DFT results

a-SiO2 with a surface OH coverage of 4.1 per nm², reaction O-H* + HfCp(NMe2)3 → O-Hf(C5H5)(NMe2)2* + HNMe2 (HfCp(NMe2)3 = (cyclopentadienyl)tris(dimethylamido)hafnium) at a full inhibitor layer of acetic acid (bound by AcOH + OH* → C2H3O2* + H2O; 3.4 per nm²), 1.45 nm² supercell, gas pressure 10 Pa; transition-state theory on optB88-vdW//r2SCAN+rVV10 (remark: not checked against measurements; an unconfirmed saddle; one patch of a glass that a learned potential made; the slab has a lower form; with estimated vibrations); activation energy of the reaction from the adsorbed state, from the local Arrhenius slope at 250 °C: 0.71 eV; common logarithm of the forward reaction rate coefficient (per second, from the adsorbed state) at 250 °C: 3.4; log10(k_rev/s⁻¹) at 250 °C: 12.4; log10 of the reactive uptake coefficient at 250 °C: -6.9
a-Al2O3 with a surface OH coverage of 7.2 per nm², reaction [C8H17S]* + Mo(CO)6 → [C8H17S]Mo(CO)5* + CO at a full inhibitor layer of 1-octanethiol (bound by OctSH + OH* → C8H17S* + H2O; 4.5 per nm²), 1.11 nm² supercell, gas pressure 10 Pa; transition-state theory on optB88-vdW//r2SCAN+rVV10 (remark: not checked against measurements; a higher saddle may lie on the way; an unconfirmed saddle; one patch of a glass that a learned potential made; the slab has a lower form; with estimated vibrations); activation energy of the reaction from the adsorbed state, from the local Arrhenius slope at 250 °C: 2.61 eV; common logarithm of the forward reaction rate coefficient (per second, from the adsorbed state) at 250 °C: -12.9; log10 of the reactive uptake coefficient at 250 °C: -25.2
bare W(110), reaction MoO2Cl2 → MoOCl2* + O* at a full inhibitor layer of pyridine (bound by pyridine → C5H4N* + ½ H2; 4.7 per nm²), less one molecule per cell,, 1.48 nm² cell, gas at 10 Pa; transition-state theory on r2SCAN+rVV10 (remark: not checked against measurements; from a constrained structure, not a true saddle; the inhibitors move aside, over an unknown barrier; the rate leaves out the wait in a deeper state, so may be far too fast; the top may be a constrained point on the way into the layer; with estimated vibrations); activation energy of the reaction from the adsorbed state, from the local Arrhenius slope at 400 °C: 1.44 eV; base-10 logarithm of the Arrhenius A factor for reaction from the adsorbed precursor state in s⁻¹ at 400 °C: 13.6; common logarithm of the forward reaction rate coefficient (per second, from the adsorbed state) at 400 °C: 2.8; log10(k_rev/s⁻¹) at 400 °C: -12.4; log10 of the reactive uptake coefficient at 400 °C: 0.0
a-HfO2 with a surface OH coverage of 6.7 per nm², reaction HfCl4 → HfCl3* + Cl* at a full inhibitor layer of (dimethylamino)trimethylsilane (bound by SiMe3(NMe2) + H* → SiC3H9* + C2H7N; 2.5 per nm²), 1.19 nm² supercell, gas pressure 10 Pa; transition-state theory on HSE06-D3(BJ)//r2SCAN+rVV10 (remark: not checked against measurements; a higher saddle may lie on the way; from a constrained structure, not a true saddle; one patch of a glass that a learned potential made; with estimated vibrations); activation energy of the reaction from the adsorbed state, from the local Arrhenius slope at 250 °C: 0.38 eV; common logarithm of the forward reaction rate coefficient (per second, from the adsorbed state) at 250 °C: 9.8; log10(k_rev/s⁻¹) at 250 °C: 7.3; log10(r_fwd / s⁻¹) per site at 250 °C, reverse reaction neglected: 4.1
non-crystalline Si3N4 with 4.3 surface NH2 and 4.3 surface NH per square nanometer, reaction N-H* + Hf(NMe2)4 → N-Hf(NMe2)3* + HNMe2 (Hf(NMe2)4 = tetrakis(dimethylamido)hafnium) at a full inhibitor layer of acetic acid (bound by AcOH + NH2* → C2H3O2* + NH3; 4.3 per nm²), less one molecule per cell,, 1.16 nm² supercell, gas pressure 10 Pa; transition-state theory on rev-vdW-DF2//r2SCAN+rVV10 (remark: not checked against measurements; its edge-sharing tetrahedra may be unusually reactive; one patch of a glass that a learned potential made; the slab has a lower form; with estimated vibrations); activation energy of the reaction from the adsorbed state, from the local Arrhenius slope at 250 °C: 1.29 eV; common logarithm of the forward reaction rate coefficient (per second, from the adsorbed state) at 250 °C: 0.7; log10(k_rev/s⁻¹) at 250 °C: 6.1; log10 of the reactive uptake coefficient at 250 °C: -12.5
clean Ru(0001) surface, reaction NiCp2 → C10H9Ni* + H* (by C-H scission; NiCp2 = bis(cyclopentadienyl)nickel), 1.01 nm² supercell, gas pressure 10 Pa; transition-state theory on r2SCAN+rVV10 (remark: this method missed its lab check on sticking probabilities; crowded by its periodic images; the adsorbed molecule has a nearly broken bond); activation energy of the reaction from the adsorbed state, from the local Arrhenius slope at 250 °C: 0.12 eV; base-10 logarithm of the Arrhenius A factor for reaction from the adsorbed precursor state in s⁻¹ at 250 °C: 12.2; common logarithm of the forward reaction rate coefficient (per second, from the adsorbed state) at 250 °C: 11.1
clean (100) surface of TiN, reaction MoF6 → MoF6* (between the inhibitors) at a full inhibitor layer of butanal (bound by butanal → C4H7O* + ½ H2; 5.6 per nm²), less one molecule per cell,, 1.78 nm² supercell, gas pressure 10 Pa; transition-state theory on r2SCAN+rVV10 (remark: not checked against measurements; a lower path may exist; from a constrained structure, not a true saddle; the top may be a constrained point on the way into the layer; with estimated vibrations); activation energy of the reaction from the adsorbed state, from the local Arrhenius slope at 400 °C: 2.95 eV; base-10 logarithm of the Arrhenius A factor for reaction from the adsorbed precursor state in s⁻¹ at 400 °C: 14.6; common logarithm of the forward reaction rate coefficient (per second, from the adsorbed state) at 400 °C: -7.5; log10(k_rev/s⁻¹) at 400 °C: -5.6; log10 of the reactive uptake coefficient at 400 °C: 0.0
clean C54-TiSi2(001) surface, reaction [C2H3O2]* + Ru(tmm)(CO)3 → [C2H3O2]Ru(tmm)(CO)2* + CO (Ru(tmm)(CO)3 = tricarbonyl(trimethylenemethane)ruthenium) at a full inhibitor layer of acetic acid (bound by AcOH → C2H3O2* + H*; 3.2 per nm²), less one molecule per cell,, 1.57 nm² supercell, gas pressure 10 Pa; transition-state theory on optB88-vdW//r2SCAN+rVV10 (remark: not checked against measurements; an unconfirmed saddle; its electronic state is in doubt; the slab has a lower form; with estimated vibrations); activation energy of the reaction from the adsorbed state, from the local Arrhenius slope at 250 °C: 1.19 eV; common logarithm of the forward reaction rate coefficient (per second, from the adsorbed state) at 250 °C: 1.7
clean Cu(111) surface, reaction Hf(MeCp)2Me(OMe) → Hf(MeCp)2(OMe)* + Me* (Hf(MeCp)2Me(OMe) = methoxo(methyl)bis(methylcyclopentadienyl)hafnium) at a full inhibitor layer of acetylacetone (enol) (bound by Hacac → C5H7O2* + ½ H2; 2.7 per nm²), less one molecule per cell,, 1.48 nm² supercell, gas pressure 10 Pa; transition-state theory on optB88-vdW//r2SCAN+rVV10 (remark: not checked against measurements; a lower path may exist; from a constrained structure, not a true saddle; the inhibitors move aside, over an unknown barrier; with estimated vibrations); activation energy of the reaction from the adsorbed state, from the local Arrhenius slope at 250 °C: 1.54 eV; common logarithm of the forward reaction rate coefficient (per second, from the adsorbed state) at 250 °C: -3.2; log10(k_rev/s⁻¹) at 250 °C: 4.6; log10(r_fwd / s⁻¹) per site at 250 °C, reverse reaction neglected: -6.1